Simulation summary

Formula	Symmetry	System	experiment	Theory	Remark	Result
WCo4	I4/m	-	-	PET-OMat-S (machine-learned potential)	-	G$_{VRH}$ 109.7 GPa; Young's modulus (Voigt–Reuss–Hill average) 280.9 GPa; elastic modulus C$_{11}$ 335.5 GPa; elastic modulus C$_{12}$ 134.3 GPa; elastic modulus C$_{13}$ 172.1 GPa; elastic modulus C$_{33}$ 292.3 GPa
MgSn$_{2}$As$_{2}$	Cmc2$_{1}$, orthorhombic	-	-	r²SCAN-L	doubtful: it includes the strain energy of another functional's geometry	enthalpy of formation -0.1 eV per atom
Rb2TiWN4	I-4	-	-	DFT-PBEsol	doubtful: the cell is unstable against strain in DFT	bulk modulus B$_{0}$ 57 GPa
TiSOCl$_{6}$	P$\bar{1}$, triclinic	-	-	PET-OMAD-S+D3(BJ) (machine-learned potential)	-	volume 23 Å^3/atom
MnSi$_{6}$	Cmcm, orthorhombic	keeping the MnAl$_{6}$ lattice	-	PBEsol+DMFT	-	largest long-lived d-shell local moment in the paramagnetic state 0.959 μB; instantaneous d-shell moment (maximum over sites) 2.162 μB; quasiparticle mass renormalization 1.580
Sc$_{2}$AlCo$_{3}$	R$\bar{3}$m, rhombohedral	keeping the Sc$_{2}$FeCo$_{3}$ lattice	-	SevenNet-l3i5 (machine-learned potential)	-	elastic modulus C$_{44}$ 32.14 GPa; Poisson's ratio (Hill) 0.386; polycrystalline longitudinal elastic wave velocity v$_{l}$ 5.915 km/s; polycrystalline transverse sound velocity 2.550 km/s; Debye temperature from elastic constants 358.7 K
LaAu$_{5}$	P6/mmm, hexagonal	-	-	PET-OMat-S (machine-learned potential)	without LO-TO splitting	ω$_{max}$(Γ) 181 cm^-1
HfSn$_{7}$B$_{4}$N$_{4}$	Cm, monoclinic	-	-	DFT (r2SCAN)	-	unit cell dimension a 6.503 angstrom; unit-cell edge length b 6.218 angstrom; lattice constant c 13.76 angstrom; theoretical density 6.678 g/cm³; mean distance to the closest neighbouring atom 2.057 angstrom; interaxial angle β in the conventional cell 97.72 deg
Sr$_{2}$CaNBi	P4/mmm, tetragonal	-	-	hybrid DFT (HSE06)	-	computed bandgap 0.6 eV
fcc Ar	Fm-3m	-0.8% biaxial strain in the (111) plane	-	SCAN+rVV10	doubtful	hole effective mass (harmonic mean over directions) 2.240 m_0
Ni$_{5}$PdIn$_{2}$	I4/mmm, tetragonal	-	-	DFT (r2SCAN)	-	electronic DOS in a window of about ±0.2 eV centered on the Fermi energy 0.699 states/eV per atom; spin polarization near E$_{F}$ -66.01 %; G$_{VRH}$ 71.89 GPa; Young's modulus (Voigt–Reuss–Hill average) 188.9 GPa; elastic modulus C$_{11}$ 286.3 GPa; elastic modulus C$_{12}$ 86.68 GPa
Pt$_{3}$Mn$_{4}$	R3, rhombohedral	-	-	DFT-PBEsol	not the ground state	electronic DOS in a window of about ±0.2 eV centered on the Fermi energy 1.047 states/eV per atom; spin polarization near E$_{F}$ 30.67 %; G$_{VRH}$ 62.49 GPa; Young's modulus (Voigt–Reuss–Hill average) 164.5 GPa; elastic modulus C$_{11}$ 267.6 GPa; elastic modulus C$_{12}$ 114.3 GPa
K$_{4}$Au$_{2}$PBi	Amm2, orthorhombic	+1% strain applied along the [100] axis	-	DD-r²SCANH	-	computed bandgap 1.8 eV
Cu6Si2O7	P2/c	-	-	optB88-vdW	doubtful: it includes the strain energy of another functional's geometry	enthalpy of formation -1.3 eV per atom
C$_{6}$H$_{8}$O$_{2}$	C2/c, monoclinic	8 GPa	-	HSE06+D3(BJ)	-	computed smallest valence-to-conduction band gap at the same k-point 3.299 eV
Mg4Sb2N	I4/mmm	-	-	PET-OMat-S (machine-learned potential)	-	bulk modulus B$_{0}$ 65 GPa
Sr$_{2}$PtAuAl$_{12}$	I4/mmm, tetragonal	-	-	r²SCAN+SOC	-	computed bandgap 0.0 eV
Y$_{3}$Zn$_{2}$Ga	P$\bar{3}$m1, trigonal	under biaxial strain of +0.8% in the (0001) plane	-	DFT-PBEsol	-	electronic DOS in a window of about ±0.2 eV centered on the Fermi energy 0.917 states/eV per atom; strain energy E$_{s}$ 1.404 meV per atom; average of the two in-plane principal stresses (tension taken as positive) 1.247 GPa
KLiZnO2	C2/m	+1.2% uniaxial strain along [001]	-	hybrid DFT (HSE06)	-	computed smallest valence-to-conduction band gap at the same k-point 3.940 eV
anatase (titania)	-	sheared by +1.5% between the [001] and [110] axes	unstrained TiO2 (anatase, I41/amd): smallest direct gap 3.5 eV	GFN1-xTB (tight binding)	-	computed smallest valence-to-conduction band gap at the same k-point 1.786 eV
Y$_{2}$Mn$_{3}$CrSi$_{4}$	P$\bar{4}$m2, tetragonal	-	-	SevenNet-l3i5 (machine-learned potential)	-	enthalpy of formation -0.6 eV per atom
BeCdHgTe3	Cm	-	-	PET-MAD-S 1.6 (machine-learned potential)	-	frequency of the lowest Γ-point optical mode (negative values denote imaginary frequencies) 30.06 cm^-1
KSmTe2	R-3m	-	-	DFT-PBEsol	-	unit cell dimension a 4.559 angstrom; lattice constant c 24.09 angstrom; theoretical density 5.109 g/cm³; mean distance to the closest neighbouring atom 3.226 angstrom
LuVF$_{6}$	Fm$\bar{3}$m, cubic	-	-	TPSS	-	spin polarization near E$_{F}$ 100 %; largest on-site spin moment 1.837 μB